{"compound": "MgAg2SiTe4", "space_group": "Ama2", "method": "DFT (PBEsol)", "E_f [eV/atom]": -0.1}
{"compound": "ordered Hf₀.₂Ti₀.₈Se₂", "space_group": "No. 164", "system": "+2.4% biaxial strain in the (0001) plane", "method": "PBE+D3(BJ)", "lattice parameter along the a axis [Å]": 3.619, "c lattice constant [Å]": 29.07, "mass density [g cm⁻³]": 5.842, "average distance from each atom to its closest neighbor [Å]": 2.586, "minimum first-shell distance around Ti [Å]": 2.569, "longest Ti–neighbour distance in the first coordination sphere [Å]": 2.572}
{"compound": "CoTe2", "space_group": "Pa-3", "method": "r2SCAN meta-GGA", "electronic DOS in a window of about ±0.4 eV centered on the Fermi energy [states/eV per atom]": 0.682}
{"compound": "sodium hydride (NaH)", "space_group": "No. 225", "system": "-1.2% uniaxial strain along [001]", "method": "DFT-LDA", "conduction-band effective mass [mₑ]": 0.45}
{"compound": "GaSe", "system": "sheet", "method": "PBE+D3", "in-plane ⟨Y2D⟩ [N/m]": 67.40}
{"compound": "intermetallic ScZrVMn", "space_group": "No. 47", "method": "SevenNet-l3i5 (machine-learned potential)", "remark": "not the ground state", "modulus of rigidity (Hill average) [GPa]": 23.62, "aggregate Young's modulus Y (VRH) [GPa]": 66.02, "ν_VRH": 0.398, "vL (polycrystal) [km/s]": 4.919, "speed of sound (shear waves, polycrystal) [km/s]": 2.029, "ΘD (elastic) [K]": 263.2}
{"compound": "BaAlBO₃F₂", "space_group": "No. 190", "system": "-1.5% uniaxial strain along [0001]", "method": "PET-OMAD-S+D3(BJ) (machine-learned potential)", "energy relative to the unstrained structure [meV atom⁻¹]": 0.761, "tension-positive uniaxial stress [GPa]": -1.423}
{"compound": "Sb2TiAlO6", "space_group": "Pmm2", "system": "at 7.5 GPa", "method": "WC", "electronic DOS in a window of about ±0.2 eV centered on the Fermi energy [states/eV per atom]": 0.229, "DOS spin polarization near EF [%]": 39.09, "largest single-site spin moment (m_max) [μB]": 0.354}
{"compound": "ordered Mg₀.₄Zn₀.₆O", "space_group": "No. 8", "system": "-0.5% biaxial strain in the (001) plane", "method": "r2SCAN meta-GGA", "lattice parameter along the a axis [Å]": 10.62, "lattice parameter b [Å]": 3.216, "c lattice constant [Å]": 7.897, "mass density [g cm⁻³]": 4.574, "average distance from each atom to its closest neighbor [Å]": 1.964, "minimum first-shell distance around Mg [Å]": 1.955}
{"compound": "indium aluminum oxide (InAlO₃)", "space_group": "No. 8", "method": "mBJ", "calculated band gap [eV]": 3.9}
{"compound": "ZrS2", "system": "sheet, +2% biaxial strain in its plane", "method": "GFN1-xTB (tight binding)", "calculated band gap [eV]": 1.0}
{"compound": "AgBiPCl", "system": "free-standing 2D crystal, -1% biaxial strain in its plane", "method": "r2SCAN meta-GGA", "minimum optical phonon frequency ω_min at the Γ point (imaginary modes negative) [cm-1]": 26.94}